Simulation summary

| formula | symmetry | case | method | calculated bandgap [eV] |
|---|---|---|---|---|
| Na$_2$HgSiS$_4$ | I-42m, tetragonal | on the lattice of Ag2HgSiS4 | r2SCAN+D4 | 1.7 |
| Sn$_3$MgO$_4$ | Amm2, orthorhombic | +1.5% shear strain between [010] and [100] | r2SCAN+rVV10 | 1.1 |